With rev-vdW-DF2, we obtain for Rh(CO)<sub>4</sub>(ads) → Rh(CO)<sub>3</sub>(ads) + CO(ads) on O-covered Rh(111), initial O coverage 4.0 atoms nm⁻² (cell cross-section 1.01 nm^2) (remark: this method puts whole depositions too far uphill; a ligand is bound by another atom than usual; the layer rearranges into a higher form than its reference, and a lower one may exist; the search may have missed a lower arrangement of the layer) a reaction energy at infinite separation of the adsorbed species of -0.46 eV.

Calculations on the reaction CHCHCHCHCHCHCCH* + O* → CHCHCHCHCHCHCC* + OH* on the Cu(111) surface with RPBE//rev-vdW-DF2 (remark: not checked against measurements) yield a reaction energy at infinite separation of the adsorbed species of -0.19 eV.

Calculations on the reaction Ti(CH3CH(CH3)O)3(NH3)* → Ti(CH3CH(CH3)OH)(CH3CH(CH3)O)2(NH2)* on N/Ti-terminated TiN(100) with RPBE//rev-vdW-DF2 (remark: this method puts whole depositions too far uphill) yield a reaction energy at infinite separation of the adsorbed species of 0.35 eV.

Calculations on the reaction Mo(NH2)(HF)* → Mo(NH2)* + HF* on Mo/N-terminated β-Mo2N(001) with rev-vdW-DF2 (remark: this method puts whole depositions too far uphill) yield a reaction energy at infinite separation of the adsorbed species of 0.09 eV.